DFT results

NaCm(CO3)2 (Pmc21); r²SCAN; Cm 6d orbital occupancy per atom 1.1; ε_6d − E_VBM (Cm, occupied states) -4.21 eV; Cm 5f orbital occupancy per atom 7.1; ε_5f − E_VBM (Cm, occupied states) -1.15 eV; carbon 2p occupation number per atom 1.4; occupied C 2p band center relative to the valence band maximum -6.29 eV
rhombohedral Ra3Y4O9 (R32); r²SCAN; yttrium 4d occupation number per atom 1.3; occupied Y 4d band center relative to the valence band maximum -1.77 eV; oxygen 2p occupation number per atom 5.1; occupied O 2p band center relative to the valence band maximum -1.15 eV
orthorhombic LaCu2Al4 (Pnma); r²SCAN; lanthanum 5d occupation number per atom 2.4; La 5d-band center vs. EF (occupied states) -2.14 eV; lanthanum 4f occupation number per atom 0.1; La 4f-band center vs. EF (occupied states) -1.63 eV; copper 3d occupation number per atom 9.7; Cu 3d-band center vs. EF (occupied states) -3.95 eV
hexagonal Mg3Ru2Ga3 (P-62m); r²SCAN; ruthenium 4d occupation number per atom 7.7; Ru 4d-band center vs. EF (occupied states) -2.20 eV; gallium 4s occupation number per atom 1.3; Ga 4s-band center vs. EF (occupied states) -7.08 eV; gallium 4p occupation number per atom 2.6; Ga 4p-band center vs. EF (occupied states) -3.52 eV
orthorhombic LaIrGe2 (Immm); r²SCAN; germanium 4s occupation number per atom 1.4; Ge 4s-band center vs. EF (occupied states) -8.63 eV; germanium 4p occupation number per atom 2.7; Ge 4p-band center vs. EF (occupied states) -3.04 eV
tetragonal Zr3TiCu2 (P4/mmm); r²SCAN; zirconium 4d occupation number per atom 3.3; Zr 4d-band center vs. EF (occupied states) -1.76 eV; titanium 3d occupation number per atom 2.8; Ti 3d-band center vs. EF (occupied states) -1.07 eV; copper 3d occupation number per atom 9.6; Cu 3d-band center vs. EF (occupied states) -3.44 eV
monoclinic C6H4Cl2N2O (C2/c); r2SCAN+rVV10; carbon 2p occupation number per atom 2.4; occupied C 2p band center relative to the valence band maximum -5.68 eV; hydrogen 1s occupation number per atom 0.6; occupied H 1s band center relative to the valence band maximum -6.68 eV; oxygen 2p occupation number per atom 4.6; occupied O 2p band center relative to the valence band maximum -3.48 eV
AcVO3 (Imma); r2SCAN+U; oxygen 2p occupation number per atom 4.9; occupied O 2p band center relative to the valence band maximum -4.25 eV
monoclinic Bi3Mn2O7 (P21); r2SCAN+U; oxygen 2p occupation number per atom 5.0; occupied O 2p band center relative to the valence band maximum -3.15 eV
tetragonal Sr2Cu4Ge3Si (P-4m2); r²SCAN; copper 3d occupation number per atom 9.7; Cu 3d-band center vs. EF (occupied states) -3.40 eV; germanium 4s occupation number per atom 1.6; Ge 4s-band center vs. EF (occupied states) -8.52 eV; germanium 4p occupation number per atom 3.5; Ge 4p-band center vs. EF (occupied states) -2.75 eV
monoclinic CsS2IO8 (C2/m); r²SCAN; cesium 5p occupation number per atom 6.0; occupied Cs 5p band center relative to the valence band maximum -5.45 eV; sulfur 3p occupation number per atom 1.2; occupied S 3p band center relative to the valence band maximum -6.08 eV; iodine 5p occupation number per atom 3.3; occupied I 5p band center relative to the valence band maximum -3.08 eV
monoclinic Ba5Ta2O9(O2) (C2/c); r²SCAN; barium 5p occupation number per atom 5.9; occupied Ba 5p band center relative to the valence band maximum -11.38 eV; tantalum 5d occupation number per atom 2.4; occupied Ta 5d band center relative to the valence band maximum -3.89 eV; oxygen 2p occupation number per atom 5.0; occupied O 2p band center relative to the valence band maximum -2.55 eV
tetragonal Ca5Ag4Ga (P4/mmm); r²SCAN; silver 4d occupation number per atom 9.9; Ag 4d-band center vs. EF (occupied states) -5.00 eV; gallium 4s occupation number per atom 1.7; Ga 4s-band center vs. EF (occupied states) -5.79 eV; gallium 4p occupation number per atom 3.0; Ga 4p-band center vs. EF (occupied states) -1.33 eV
monoclinic NaLi2CrCl6 (C2/c); r2SCAN+U; chromium 3d occupation number per atom 4.4; occupied Cr 3d band center relative to the valence band maximum -2.13 eV; chlorine 3p occupation number per atom 5.6; occupied Cl 3p band center relative to the valence band maximum -1.73 eV
YTaGa (P4/nmm); r²SCAN; yttrium 4d occupation number per atom 1.9; Y 4d-band center vs. EF (occupied states) -1.74 eV; tantalum 5d occupation number per atom 4.0; Ta 5d-band center vs. EF (occupied states) -1.57 eV; gallium 4s occupation number per atom 1.1; Ga 4s-band center vs. EF (occupied states) -6.45 eV
rhombohedral RbK2SbCl6 (R3); r2SCAN+rVV10; rubidium 4p occupation number per atom 6.0; occupied Rb 4p band center relative to the valence band maximum -9.40 eV; potassium 3p occupation number per atom 6.0; occupied K 3p band center relative to the valence band maximum -12.10 eV; antimony 5s occupation number per atom 2.0; occupied Sb 5s band center relative to the valence band maximum -6.84 eV
triclinic Ca2CrN3 (P-1); r²SCAN; chromium 3d occupation number per atom 4.4; occupied Cr 3d band center relative to the valence band maximum -3.73 eV; nitrogen 2p occupation number per atom 4.3; occupied N 2p band center relative to the valence band maximum -3.25 eV
monoclinic VMoTe4 (Cm); r2SCAN+rVV10; tellurium 5p occupation number per atom 4.1; Te 5p-band center vs. EF (occupied states) -3.11 eV
orthorhombic RbYbSiS4 (P212121); r2SCAN+rVV10; sulfur 3p occupation number per atom 4.7; occupied S 3p band center relative to the valence band maximum -1.87 eV
SnTe2S6 (C2/m); r2SCAN+rVV10; sulfur 3p occupation number per atom 4.5; occupied S 3p band center relative to the valence band maximum -2.74 eV
monoclinic Ce2UTaN6 (P21/c); r²SCAN; uranium 5f occupation number per atom 2.6; U 5f-band center vs. EF (occupied states) -2.53 eV; tantalum 5d occupation number per atom 2.5; Ta 5d-band center vs. EF (occupied states) -4.28 eV; nitrogen 2p occupation number per atom 3.8; N 2p-band center vs. EF (occupied states) -3.19 eV
SrNb2O6 (Pbam); r²SCAN; niobium 4d occupation number per atom 2.5; occupied Nb 4d band center relative to the valence band maximum -3.70 eV; oxygen 2p occupation number per atom 4.9; occupied O 2p band center relative to the valence band maximum -2.28 eV
monoclinic KTl2CrCl6 (P21/c); r2SCAN+U+rVV10; potassium 3p occupation number per atom 6.0; occupied K 3p band center relative to the valence band maximum -11.95 eV; thallium 6s occupation number per atom 1.9; occupied Tl 6s band center relative to the valence band maximum -2.94 eV; thallium 6p occupation number per atom 0.7; chromium 3d occupation number per atom 4.4
triclinic C5H5N5O2 (P-1); r2SCAN+rVV10; nitrogen 2p occupation number per atom 2.8; occupied N 2p band center relative to the valence band maximum -6.20 eV
rhombohedral Cs4PbMg3F12 (R-3m); r²SCAN; fluorine 2p occupation number per atom 5.8; occupied F 2p band center relative to the valence band maximum -2.19 eV
LaRhIr (Imma); r²SCAN; iridium 5d occupation number per atom 7.9; Ir 5d-band center vs. EF (occupied states) -2.61 eV
MgNi3Ge2 (P63/mmc); r²SCAN; nickel 3d occupation number per atom 9.0; Ni 3d-band center vs. EF (occupied states) -2.32 eV; germanium 4s occupation number per atom 1.5; Ge 4s-band center vs. EF (occupied states) -9.69 eV; germanium 4p occupation number per atom 3.3; Ge 4p-band center vs. EF (occupied states) -4.43 eV
tetragonal Sr2ScZn3Sn4 (P-4m2); r²SCAN; scandium 3d occupation number per atom 1.9; Sc 3d-band center vs. EF (occupied states) -1.76 eV; zinc 3d occupation number per atom 10; Zn 3d-band center vs. EF (occupied states) -7.90 eV; tin 5s occupation number per atom 1.7; Sn 5s-band center vs. EF (occupied states) -7.62 eV
Ruddlesden-Popper K3Cu2F7; r2SCAN+U; potassium 3p occupation number per atom 6.0; occupied K 3p band center relative to the valence band maximum -11.73 eV; copper 3d occupation number per atom 9.1; occupied Cu 3d band center relative to the valence band maximum -3.69 eV; fluorine 2p occupation number per atom 5.8; occupied F 2p band center relative to the valence band maximum -3.41 eV
triclinic C8H9NO4S (P-1); r2SCAN+rVV10; carbon 2p occupation number per atom 2.8; occupied C 2p band center relative to the valence band maximum -5.02 eV; hydrogen 1s occupation number per atom 0.6; occupied H 1s band center relative to the valence band maximum -6.15 eV; oxygen 2p occupation number per atom 4.7; occupied O 2p band center relative to the valence band maximum -4.08 eV
orthorhombic V4Mn3Fe (Pmmm); r²SCAN; vanadium 3d occupation number per atom 3.9; V 3d-band center vs. EF (occupied states) -2.00 eV; manganese 3d occupation number per atom 5.8; Mn 3d-band center vs. EF (occupied states) -2.53 eV; iron 3d occupation number per atom 6.7; Fe 3d-band center vs. EF (occupied states) -3.10 eV
orthorhombic Fe2AsP (Pmc21); r²SCAN; phosphorus 3p occupation number per atom 3.6; P 3p-band center vs. EF (occupied states) -4.64 eV